Computed values

At the r2SCAN meta-GGA level, the C-Ge pair (C_Si–Ge_Si) in 4H-SiC (space group P6₃mc) (4H polytype, charge 0, Cs symmetry, local vibrational mode: the 3rd highest of 4, in a phonon gap) (remark: its lab check passed, but had no case like this) shows a harmonic frequency ω of 686 cm⁻¹ and an ω_harm (¹²C → ¹³C at the defect's C) of 683 cm⁻¹. According to HSE06 at r2SCAN's lattice, C on O's site next to interstitial H in HfZrO4 (space group Pc) (polar orthorhombic phase, Hf and Zr in alternate (001) planes, charge -1, at a 4-fold site of O, C1 symmetry, local vibrational mode: the highest of 3, mainly a stretch of C-H) has a harmonic frequency ω of 2987 cm⁻¹. According to r2SCAN+rVV10, a gain peak (mostly the symmetric C-H stretch of CH3 bonded to O) in the infrared difference spectrum (after less before, reacting groups only, field normal to the surface, 20 cm-1 line width) of the step O-H* + SiPh(OMe)3 → O-SiPh(OMe)2* + MeOH on a-SiO₂ with 4.1 surface OH sites per nm² (supercell cross-section 1.5 nm²) (remark: such values missed their lab check in r2SCAN+rVV10; one small patch, and a learned potential made the glass; the product may have lower forms) has a harmonic frequency ω of 3013 cm⁻¹. At the HSE06 at r2SCAN's lattice level, the vacancy-H pair (V_O–Hᵢ) in theta-Al₂O₃ (space group C2/m) (charge -1, at a 3-fold site of O, Cs symmetry, local vibrational mode: the 2nd highest of 3) shows a harmonic frequency ω of 1684 cm⁻¹. At the r2SCAN+rVV10 level, the band of the scissor of SiH2 bonded to C and Ge (one mode per cell) at the reacting site after the step SiH3CH3(g) → SiH2CH3* + H* (at the two atoms of one dimer (bare Ge and bare Ge)) on otherwise hydrogen-saturated 2×1 silicon (001) surface (supercell cross-section 2.4 nm²) (remark: the product may have lower forms) shows a harmonic frequency ω of 938 cm⁻¹ and a harmonic frequency with H replaced by D of 688 cm⁻¹. According to PBEsol at r2SCAN's lattice, Al on Zn's site next to interstitial O in InGaZnO4 (space group P2/m) (Ga and Zn ordered in rows, charge -1, C1 symmetry, local vibrational mode: the 2nd highest of 5 found about its light atoms) (remark: its lab check passed, but had no case like this; further local modes may be missing) has a harmonic vibrational frequency (84-site supercell, single k-point) of 893 cm⁻¹. At the DFT (PBEsol) level, the band of the scissor of NH2 bonded to Al (6 modes per cell) on AlN(10-10), with one NH2 on each top Al and one H on each top N (0.9 nm² cell) shows a harmonic freq. (intensity-weighted avg.) of 1489 cm⁻¹. At the PBEsol at r2SCAN's lattice level, C on O's site next to Sr on Hf's site in monoclinic HfO2 (space group P21/c) (charge +4, at a 3-fold site of O, C1 symmetry, local vibrational mode: the highest of 4, mainly a stretch of O-C) (remark: its lab check passed, but had no case like this) shows a harmonic frequency ω of 1471 cm⁻¹.